DFT results

[r2SCAN+U + SOC] PtNiBa₂O₆ (P3̄m1, No. 164), conduction-band electrons (remark: The undoped crystal's own electrons and holes change the coefficient by 10 μV/K or more up to 10¹⁸ per cm³ at 900 K, and the second set's often at heavier doping and lower temperature too. Those values hang on the gap, and on giving electrons and holes the same relaxation time. HSE06 gives these bands a gap of 2.47 eV): Seebeck coefficient at 900 K (doping 1e+18 per cm³) = -677 μV/K, Seebeck coefficient at 900 K (doping 1e+19 per cm³) = -592 μV/K, Seebeck coefficient at 900 K (doping 1e+20 per cm³) = -396 μV/K, Seebeck coefficient at 900 K (doping 1e+21 per cm³) = -200 μV/K
[HSE06 + SOC] Cu₂ZnSnS₄ (copper zinc tin sulphide) (P4̄2m, No. 111): undoped conductivity over relaxation time (a, 600 K) = 0.00043 ×10¹⁸ per Ω m s, undoped conductivity over relaxation time (a, 900 K) = 0.021 ×10¹⁸ per Ω m s, undoped conductivity over relaxation time (c, 600 K) = 0.00041 ×10¹⁸ per Ω m s, undoped conductivity over relaxation time (c, 900 K) = 0.020 ×10¹⁸ per Ω m s
[r2SCAN+U+rVV10] TiBr₂ (titanium(II) bromide) (P3̄m1, No. 164), for T = 300 K: cubic forces at classical thermal displacements percent of harmonic = 22, four phonon percent of heat carrying phonons scattering = 11, tunnelling percent of conductivity = 1
[r2SCAN meta-GGA] W₂CuYbO₈ (P2/c, No. 13), for T = 600 K: lattice thermal conductivity within one 100 nm grain (a) = 1.6 W/(m K), lattice thermal conductivity within one 100 nm grain (b) = 0.72 W/(m K), lattice thermal conductivity within one 100 nm grain (c) = 1.2 W/(m K)